r2SCAN+rVV10 predicts that FeScO₃ in P4mm, no. 99 has a density of 4.148 g/cm³, a mean distance to the nearest neighbour of 1.929 Å, a lattice constant a of 3.518 Å, a lattice constant c of 4.814 Å and a mean distance from the Sc site to its 4 nearest neighbours of 2.093 Å.
Experiment gives TiO2 (rutile, P42/mnm) a density of 4.3 g/cm³ (298 K). r2SCAN meta-GGA predicts that TiO₂ in P6₃/mmc, no. 194 has a density of 1.816 g/cm³, a mean distance to the nearest neighbour of 1.810 Å, a lattice constant a of 5.915 Å, a lattice constant c of 9.643 Å and a mean distance from the Ti site to its 4 nearest neighbours of 1.810 Å.
Experiment gives P (white, I-43m) at ambient pressure a density of 1.823 g/cm³ (given as relative density). r2SCAN+D3(BJ) predicts that P in Pa3̄, no. 205 (under 6 GPa pressure) has a density of 3.832 g/cm³, a mean distance to the nearest neighbour of 2.376 Å, a shortest distance from P to its first shell of neighbours of 2.376 Å, a longest distance from P to its first shell of neighbours of 2.376 Å and a change in volume of -61.66 %.
r2SCAN+rVV10 gives PdSiS₂Te in C2/m, no. 12 a density of 4.604 g/cm³, a mean distance to the nearest neighbour of 2.264 Å, a lattice constant a of 14.66 Å, a lattice constant b of 3.482 Å, a lattice constant c of 9.588 Å and a β of the conventional cell of 105.9 °.
r2SCAN meta-GGA predicts that CoCrRhSe4 in Cm has a density of 6.919 g/cm³, a mean distance to the nearest neighbour of 2.467 Å, a lattice constant a of 12.68 Å, a lattice constant b of 3.666 Å, a lattice constant c of 6.235 Å and a β of the conventional cell of 118.7 °.
r2SCAN meta-GGA gives FeV in Imma, no. 74 (remark: doubtful) a density of 7.153 g/cm³, a mean distance to the nearest neighbour of 2.516 Å, a lattice constant a of 2.930 Å, a lattice constant b of 4.090 Å, a lattice constant c of 8.274 Å and a mean distance from the Fe site to its 8 nearest neighbours of 2.521 Å.
DFT (PBEsol) predicts that CuIr₄Ti in F4̄3m, no. 216 has a density of 15.88 g/cm³, a mean distance to the nearest neighbour of 2.677 Å, a lattice constant a of 7.167 Å and a mean distance from the Ir site to its 6 nearest neighbours of 2.534 Å.
HSE06 hybrid DFT gives WHfAg₂O₆ in R3, no. 146 a density of 8.070 g/cm³, a mean distance to the nearest neighbour of 2.028 Å, a lattice constant a of 5.392 Å, a lattice constant c of 16.52 Å and a mean distance from the W site to its 6 nearest neighbours of 1.928 Å.
HSE06 hybrid DFT predicts that AgCuRb₄P₂ in Cm, no. 8 has a density of 3.859 g/cm³, a mean distance to the nearest neighbour of 2.914 Å, a lattice constant a of 14.59 Å, a lattice constant b of 10.40 Å, a lattice constant c of 9.850 Å and a β of the conventional cell of 96.29 °.
HSE06 hybrid DFT gives SnPbLa₂O₆ in R3, no. 146 a density of 7.130 g/cm³, a mean distance to the nearest neighbour of 2.178 Å, a lattice constant a of 5.980 Å, a lattice constant c of 15.79 Å and a mean distance from the Sn site to its 6 nearest neighbours of 2.098 Å.
r2SCAN meta-GGA predicts that Mo₃NbZr₂ in R3̄m, no. 166 has a density of 8.331 g/cm³, a mean distance to the nearest neighbour of 2.851 Å, a lattice constant a of 5.378 Å, a lattice constant c of 13.45 Å and a mean distance from the Zr site to its 16 nearest neighbours of 3.210 Å.
r2SCAN meta-GGA predicts that Cu2MnSiSSe3 in Cm has a density of 4.787 g/cm³, a mean distance to the nearest neighbour of 2.273 Å, a lattice constant a of 7.860 Å, a lattice constant b of 7.882 Å, a lattice constant c of 6.623 Å and a β of the conventional cell of 125.9 °.
r2SCAN meta-GGA gives Ni₂MgSrSi₂ in P3̄m1, no. 164 a density of 4.524 g/cm³, a mean distance to the nearest neighbour of 2.555 Å, a lattice constant a of 4.106 Å, a lattice constant c of 7.178 Å and a mean distance from the Ni site to its 7 nearest neighbours of 2.471 Å.
DFT (PBEsol) gives GaFe₂AgTe₄ in P1, no. 1 (remark: not the ground state) a density of 6.034 g/cm³, a mean distance to the nearest neighbour of 2.575 Å, a lattice constant a of 7.370 Å, a lattice constant b of 7.406 Å and a lattice constant c of 8.541 Å.
r2SCAN meta-GGA gives Ga₈IrCu₃ in Pm3̄m, no. 221 a density of 8.062 g/cm³, a mean distance to the nearest neighbour of 2.498 Å, a lattice constant a of 5.786 Å and a mean distance from the Ga site to its 4 nearest neighbours of 2.506 Å.
r2SCAN meta-GGA predicts that TaTiRuO₆ in P4₂nm, no. 102 has a density of 7.119 g/cm³, a mean distance to the nearest neighbour of 1.972 Å, a lattice constant a of 4.723 Å, a lattice constant c of 8.907 Å and a mean distance from the Ru site to its 6 nearest neighbours of 2.048 Å.
r2SCAN meta-GGA predicts that CrMnF6 in R-3 has a density of 3.849 g/cm³, a mean distance to the nearest neighbour of 1.909 Å, a lattice constant a of 4.979 Å, a lattice constant c of 13.32 Å and a mean distance from the Mn site to its 6 nearest neighbours of 1.922 Å.
HSE06 hybrid DFT gives Pb₂K₂AsP in R3m, no. 160 a density of 5.059 g/cm³, a mean distance to the nearest neighbour of 2.923 Å, a lattice constant a of 4.198 Å, a lattice constant c of 38.61 Å and a mean distance from the K site to its 3 nearest neighbours of 3.228 Å.
r2SCAN meta-GGA predicts that Al₄MnLa in Pmma, no. 51 has a density of 4.442 g/cm³, a mean distance to the nearest neighbour of 2.601 Å, a lattice constant a of 7.788 Å, a lattice constant b of 4.116 Å, a lattice constant c of 7.038 Å and a mean distance from the Mn site to its 8 nearest neighbours of 2.561 Å.
DFT (PBEsol) predicts that FeGa in Pm3̄m, no. 221 has a density of 8.965 g/cm³, a mean distance to the nearest neighbour of 2.472 Å, a lattice constant a of 2.854 Å and a mean distance from the Ga site to its 12 nearest neighbours of 2.600 Å.
r2SCAN+D3(BJ) predicts that Sn₂H₇N₃O₂ in P1̄, no. 2 has a density of 3.179 g/cm³, a mean distance to the nearest neighbour of 1.388 Å, a lattice constant b of 7.153 Å, a lattice constant c of 10.28 Å and a mean distance from the Sn site to its 2 nearest neighbours of 1.707 Å.
In the lab, Rh (Fm-3m) shows a density of 12500 kg/m³ (293 K) and a = 3.803 Å (296 K, X-ray diffraction). DFT (PBEsol) gives Rh in Fm3̄m, no. 225 a density of 12.66 g/cm³, a mean distance to the nearest neighbour of 2.673 Å, a lattice constant a of 3.780 Å and a mean distance from the Rh site to its 12 nearest neighbours of 2.673 Å.
DFT (PBEsol) gives Co2WGe2 in I4/mmm a density of 11.21 g/cm³, a mean distance to the nearest neighbour of 2.368 Å, a lattice constant a of 3.591 Å, a lattice constant c of 10.27 Å and a mean distance from the Ge site to its 5 nearest neighbours of 2.286 Å.
r2SCAN meta-GGA predicts that NiPtFeCo in P4mm, no. 99 has a density of 12.20 g/cm³, a mean distance to the nearest neighbour of 2.429 Å, a lattice constant a of 3.078 Å, a lattice constant c of 5.296 Å and a mean distance from the Co site to its 14 nearest neighbours of 2.709 Å.
r2SCAN meta-GGA gives Al₂Co in Fm3̄m, no. 225 a density of 4.252 g/cm³, a mean distance to the nearest neighbour of 2.428 Å, a lattice constant a of 5.608 Å and a mean distance from the Co site to its 8 nearest neighbours of 2.428 Å.
r2SCAN meta-GGA predicts that Ni₇ScO₁₂ in Im3̄, no. 204 has a density of 6.011 g/cm³, a mean distance to the nearest neighbour of 1.894 Å, a lattice constant a of 7.100 Å and a mean distance from the Sc site to its 12 nearest neighbours of 2.477 Å.
r2SCAN meta-GGA predicts that Ti2Pt2In in P4/mbm has a density of 11.66 g/cm³, a mean distance to the nearest neighbour of 2.690 Å, a lattice constant a of 7.435 Å, a lattice constant c of 3.095 Å and a mean distance from the Pt site to its 11 nearest neighbours of 2.807 Å.
DFT (PBEsol) gives GeTa₂C₂Sn in I4̄m2, no. 119 a density of 9.284 g/cm³, a mean distance to the nearest neighbour of 2.166 Å, a lattice constant a of 3.300 Å, a lattice constant c of 18.96 Å and a mean distance from the Ta site to its 2 nearest neighbours of 2.027 Å.
DFT (PBEsol) predicts that Ru₂CeSb₂ in I4/mmm, no. 139 has a density of 9.342 g/cm³, a mean distance to the nearest neighbour of 2.719 Å, a lattice constant a of 4.359 Å, a lattice constant c of 10.96 Å and a mean distance from the Sb site to its 5 nearest neighbours of 2.607 Å.
As measured, CuCN (monoclinic) has a density of 2.92 g/cm³. HSE06+D3 predicts that CuCN in P6mm, no. 183 has a density of 2.753 g/cm³, a mean distance to the nearest neighbour of 1.378 Å, a lattice constant c of 4.808 Å and a mean distance from the Cu site to its 2 nearest neighbours of 1.825 Å.
r2SCAN+rVV10 gives SrPbAsBr in R3m, no. 160 a density of 5.800 g/cm³, a mean distance to the nearest neighbour of 2.999 Å, a lattice constant a of 4.342 Å, a lattice constant c of 23.66 Å and a mean distance from the As site to its 6 nearest neighbours of 3.001 Å.
r2SCAN meta-GGA predicts that CoTa₄ in I4/m, no. 87 has a density of 15.46 g/cm³, a mean distance to the nearest neighbour of 2.710 Å, a lattice constant a of 7.368 Å, a lattice constant c of 3.096 Å and a mean distance from the Co site to its 8 nearest neighbours of 2.710 Å.